{"formula": "rutile titanium dioxide", "sg": "P4_2/mnm", "case": "Co-on-Ti substitution, spin-polarized, total moment 4 μB at charge state -1 and 3 μB at charge state -2", "xc": "DD-r2SCAN", "remark": "the spin is unsure; depends on the cell's size; the host also self-traps holes; such values missed their lab check", "vertical transition energy for radiative hole capture, initial charge state -2 [eV]": 0.64, "vertical valence-band-to-defect transition energy, initial charge -1 [eV]": 2.17}
{"formula": "β-silicon nitride", "case": "C-on-N substitution neighboring a B-on-Si substitution, N site type: 3 × Si at mean 1.73 Å, spin polarization 0 μB at q = 0 and 1 μB at q = -1", "xc": "DFT (r2SCAN)", "remark": "such energies were too low in their lab check", "vertical transition energy for radiative electron capture, initial charge state 0 [eV]": 1.13, "vertical electron photoionization energy of the defect in charge state -1 [eV]": 4.67, "vertical transition energy for radiative hole capture, initial charge state -1 [eV]": 0.32, "vertical valence-band-to-defect transition energy, initial charge 0 [eV]": 3.86}
{"formula": "rutile SnO2", "sg": "P42/mnm", "case": "Mo on Sn's site, net spin 0 μB at charge +2 and 1 μB at charge +1", "xc": "hybrid DFT (HSE06)", "remark": "such energies were too low in their lab check", "vertical transition energy for radiative electron capture, initial charge state +2 [eV]": 0.76, "vertical electron photoionization energy of the defect in charge state +1 [eV]": 2.50, "vertical transition energy for radiative hole capture, initial charge state +1 [eV]": 0.36, "vertical valence-band-to-defect transition energy, initial charge +2 [eV]": 2.10}
{"formula": "monoclinic hafnium oxide", "sg": "P2_1/c", "case": "O monovacancy neighboring a Lu-on-Hf substitution, O site type: 3 × Hf at mean 2.08 Å, spin polarization 0 μB at q = -1 and 1 μB at q = -2", "xc": "DD-r2SCAN", "remark": "the pair isn't bound at some charges; the host also self-traps holes; such values missed their lab check", "vertical transition energy for radiative hole capture, initial charge state -2 [eV]": 5.23}
{"formula": "wurtzite aluminum nitride", "sg": "P6_3mc", "case": "Mn-on-Al substitution, spin-polarized, total moment 2 μB at charge state +2 and 3 μB at charge state +1", "xc": "HISS", "remark": "such values missed their lab check", "vertical transition energy for radiative electron capture, initial charge state +2 [eV]": 4.85, "vertical electron photoionization energy of the defect in charge state +1 [eV]": 6.59, "vertical valence-band-to-defect transition energy, initial charge +2 [eV]": 1.77}
{"formula": "4H-silicon carbide", "case": "Mg-on-Si substitution neighboring a B-on-C substitution, quasi-cubic (k) C and Si sites, total magnetic moment 0 μ_B for q = -1 and 1 μ_B for q = -2, metastable configuration for q = -1", "xc": "hybrid DFT (HSE06)", "remark": "such energies were too low in their lab check", "vertical transition energy for radiative electron capture, initial charge state -1 [eV]": 0.88, "vertical electron photoionization energy of the defect in charge state -2 [eV]": 1.71, "vertical transition energy for radiative hole capture, initial charge state -2 [eV]": 1.43, "vertical valence-band-to-defect transition energy, initial charge -1 [eV]": 2.26}
{"formula": "zinc-blende ZnSe", "sg": "F-43m", "case": "interstitial H, net spin 1 μB at charge 0 and 0 μB at charge -1", "xc": "DD-r2SCAN", "remark": "one charge is never the lowest (negative U); such values missed their lab check", "vertical transition energy for radiative electron capture, initial charge state 0 [eV]": 0.35, "vertical electron photoionization energy of the defect in charge state -1 [eV]": 2.33, "vertical transition energy for radiative hole capture, initial charge state -1 [eV]": 0.48, "vertical valence-band-to-defect transition energy, initial charge 0 [eV]": 2.46}
{"formula": "wurtzite zinc oxide", "sg": "P6_3mc", "case": "H in an interstitial position neighboring an In-on-Zn substitution, overall spin moment 1 μB when the defect charge is +1, 0 μB when it is 0, metastable arrangement when it is +1", "xc": "DD-r2SCAN", "remark": "one charge is never the lowest (negative U); the pair isn't bound at some charges; such values missed their lab check", "vertical transition energy for radiative electron capture, initial charge state +1 [eV]": 0.46, "vertical electron photoionization energy of the defect in charge state 0 [eV]": 2.58, "vertical transition energy for radiative hole capture, initial charge state 0 [eV]": 0.77, "vertical valence-band-to-defect transition energy, initial charge +1 [eV]": 2.89}
{"formula": "hexagonal lanthanum oxide", "case": "C-on-O substitution, spin-polarized, total moment 1 μB at charge state -1 and 0 μB at charge state -2", "xc": "DFT (r2SCAN)", "remark": "such energies were too low in their lab check", "vertical transition energy for radiative electron capture, initial charge state -1 [eV]": 0.60, "vertical electron photoionization energy of the defect in charge state -2 [eV]": 1.95}
{"formula": "cubic yttrium oxide", "case": "Ge-on-Y substitution, Y site type: 6 × O at mean 2.28 Å, spin polarization 1 μB at q = -2 and 0 μB at q = -3", "xc": "DD-r2SCAN", "remark": "the host also self-traps holes; such values missed their lab check", "vertical transition energy for radiative hole capture, initial charge state -3 [eV]": 5.16}
{"formula": "monoclinic zirconia", "case": "N-on-O substitution, O site type: 3 × Zr at mean 2.09 Å, spin polarization 1 μB at q = 0 and 0 μB at q = -1, metastable minimum used for q = -1", "xc": "DD-r2SCAN", "remark": "one charge is never the lowest (negative U); such values missed their lab check", "vertical transition energy for radiative electron capture, initial charge state 0 [eV]": 2.31, "vertical electron photoionization energy of the defect in charge state -1 [eV]": 4.69}
{"formula": "wurtzite gallium nitride", "case": "S-on-N substitution neighboring a Ca-on-Ga substitution, spin-polarized, total moment 1 μB at charge state +1 and 0 μB at charge state 0", "xc": "DD-r2SCAN", "remark": "such values missed their lab check", "vertical transition energy for radiative electron capture, initial charge state +1 [eV]": 2.46, "vertical electron photoionization energy of the defect in charge state 0 [eV]": 3.66, "vertical valence-band-to-defect transition energy, initial charge +1 [eV]": 1.23}
{"formula": "zinc-blende ZnS", "sg": "F-43m", "case": "vacancy of S, net spin 1 μB at charge +1 and 0 μB at charge 0", "xc": "hybrid DFT (HSE06)", "remark": "one charge is never the lowest (negative U); such energies were too low in their lab check", "vertical transition energy for radiative electron capture, initial charge state +1 [eV]": 0.89, "vertical valence-band-to-defect transition energy, initial charge +1 [eV]": 2.49}
{"formula": "zinc-blende SiGe", "sg": "F-43m", "case": "C on Si's site next to interstitial H, an ordered alloy, net spin 0 μB at charge +1 and 1 μB at charge 0", "xc": "HISS", "remark": "the same atoms are lower as another defect; such values missed their lab check", "vertical transition energy for radiative electron capture, initial charge state +1 [eV]": 0.97, "vertical electron photoionization energy of the defect in charge state 0 [eV]": 1.23, "vertical transition energy for radiative hole capture, initial charge state 0 [eV]": 0.13, "vertical valence-band-to-defect transition energy, initial charge +1 [eV]": 0.38}
{"formula": "HfZrO4", "sg": "Pc", "case": "Sc on Hf's site next to a vacancy of O, on the O site with 2 Hf + 2 Zr neighbours at a mean 2.19 Å, net spin 1 μB at charge 0 and 0 μB at charge -1, in a metastable form at charge 0", "xc": "HISS", "remark": "such values missed their lab check", "vertical transition energy for radiative electron capture, initial charge state 0 [eV]": 0.76, "vertical electron photoionization energy of the defect in charge state -1 [eV]": 2.75}
{"formula": "diamond cubic silicon", "sg": "Fd-3m", "case": "native Si interstitial neighboring substitutional Al, spin-polarized, total moment 1 μB at charge state +2 and 0 μB at charge state +1", "xc": "HISS", "remark": "it has rearranged away from the named sites; such values missed their lab check", "vertical transition energy for radiative electron capture, initial charge state +2 [eV]": 1.00, "vertical electron photoionization energy of the defect in charge state +1 [eV]": 1.02, "vertical transition energy for radiative hole capture, initial charge state +1 [eV]": 0.40, "vertical valence-band-to-defect transition energy, initial charge +2 [eV]": 0.42}